Simulation summary

Q: What does HSE06 hybrid DFT give for K on the Al site (K_Al) in AlN (spin-3/2 defect with charge +1 in a roughly C_3v configuration) (remark: a state with opposed spins is lower; the ground state is unsure)?
A: The net spin on all the Al atoms is 0.01 electrons, the net spin on all the K atoms is 0.13 electrons and the net spin on all the N atoms is 2.86 electrons.